Ge₂V₂Te₅ [P3̄m1], sheared by +4.5% between the [11̄00] and [112̄0] axes | rVV10 | density of states within about 0.2 eV of the Fermi level: 0.820 states/eV per atom | spin polarisation near the Fermi level: 94.51 % | largest spin moment on one atom: 2.019 μB | energy relative to the unstrained cell: 4.214 meV/atom | shear stress: 1.057 GPa
TaS₂, 2D form, +3% in-plane biaxial strain | DFT-PBEsol | density of states within about 0.2 eV of the Fermi level: 0.564 states/eV per atom | energy relative to the unstrained cell: 20.32 meV/atom | mean in-plane stress, positive in tension: 3.288 N/m
LaO [Fm3̄m], at the lattice parameters of CeO | DFT-PBEsol (remark: doubtful) | density of states within about 0.2 eV of the Fermi level: 0.426 states/eV per atom
VSi₃ [Pm3̄n], at the lattice parameters of VGe₃ | r2SCAN+rVV10 | density of states within about 0.2 eV of the Fermi level: 0.483 states/eV per atom | spin polarisation near the Fermi level: -46.54 % | largest spin moment on one atom: 1.687 μB
FeCo₂Ni [P4/mmm], biaxially strained by +0.5% in the (100) plane | DFT-PBE | density of states within about 0.2 eV of the Fermi level: 0.880 states/eV per atom | mean Fermi velocity: 3.143 10⁵ m/s | spin polarisation near the Fermi level: -59.76 % | largest spin moment on one atom: 2.645 μB
Fe5Ni [P-6m2] | DFT (r2SCAN) (remark: not the ground state) | density of states within about 0.2 eV of the Fermi level: 0.992 states/eV per atom | spin polarisation near the Fermi level: -74.31 % | largest spin moment on one atom: 2.668 μB
KTi2TaO6 [P4mm] | DFT-PBE (remark: not the ground state) | density of states within about 0.2 eV of the Fermi level: 0.273 states/eV per atom | spin polarisation near the Fermi level: 69.29 %
β-TiPt | WC | density of states within about 0.2 eV of the Fermi level: 1.456 states/eV per atom | mean Fermi velocity: 3.811 10⁵ m/s
Al₄AsPN₂ [P4̄2m] | vdW-DF-cx | density of states within about 0.2 eV of the Fermi level: 0.146 states/eV per atom
TaSiC₂ [R3m] | DFT (LDA) | density of states within about 0.2 eV of the Fermi level: 0.394 states/eV per atom | mean Fermi velocity: 3.703 10⁵ m/s
CoCuAl2 [P4/mmm], at 4 GPa | DFT-PBE | density of states within about 0.2 eV of the Fermi level: 0.371 states/eV per atom | spin polarisation near the Fermi level: 1.99 % | largest spin moment on one atom: 0.494 μB
BaIn₂SiGe [I4mm] | DFT (r2SCAN) (remark: doubtful) | density of states within about 0.2 eV of the Fermi level: 0.321 states/eV per atom
C15 CaPd₂ [Fd3̄m], at p = 12 GPa | DFT-PBEsol | density of states within about 0.2 eV of the Fermi level: 0.561 states/eV per atom
VNbC [P2/m] | SCAN | density of states within about 0.2 eV of the Fermi level: 0.370 states/eV per atom
InAlTe₂ [R3̄m] | DFT (LDA) | density of states within about 0.2 eV of the Fermi level: 0.185 states/eV per atom | mean Fermi velocity: 6.840 10⁵ m/s
TiSSe [P3̄m1] | GFN1-xTB (tight binding) (remark: doubtful: it relaxed to a cell whose proportions differ from the given one's by over 8%) | density of states within about 0.2 eV of the Fermi level: 0.601 states/eV per atom
Si₃C [R3m], -1% axial strain in the [0001] direction | GFN1-xTB (tight binding) (remark: doubtful: it relaxed to a cell whose proportions differ from the given one's by over 8%) | density of states within about 0.2 eV of the Fermi level: 0.092 states/eV per atom | energy relative to the unstrained cell: 1.024 meV/atom | uniaxial stress, positive in tension: -2.290 GPa
TaC [P63mc] | DFT (r2SCAN) (remark: doubtful) | density of states within about 0.2 eV of the Fermi level: 0.340 states/eV per atom
RhIrO₄ [Cmmm] | DFT (r2SCAN) | density of states within about 0.2 eV of the Fermi level: 0.513 states/eV per atom
BaNiSTe [Pmm2] | DFT (r2SCAN) | density of states within about 0.2 eV of the Fermi level: 0.544 states/eV per atom
GePbC [P3m1] | WC | density of states within about 0.2 eV of the Fermi level: 0.323 states/eV per atom
AgSnN [P6₃mc] | DFT (LDA) | density of states within about 0.2 eV of the Fermi level: 0.055 states/eV per atom
TaRuCo₂ [P4/mmm], sheared by +3.6% between the [110] and [001] axes | DFT-PBE | density of states within about 0.2 eV of the Fermi level: 1.072 states/eV per atom | mean Fermi velocity: 3.127 10⁵ m/s | energy relative to the unstrained cell: 8.939 meV/atom | shear stress: 6.159 GPa
fcc Ru | DFT-PBE | density of states within about 0.2 eV of the Fermi level: 1.116 states/eV per atom | mean Fermi velocity: 6.648 10⁵ m/s | shear modulus (Hill average): 179.5 GPa | Young's modulus (Hill average): 450.9 GPa | elastic constant C11: 464.8 GPa | elastic constant C12: 229.1 GPa [experiment: Ru (P63/mmc): shear modulus 176 GPa, Young's modulus 411.88 GPa]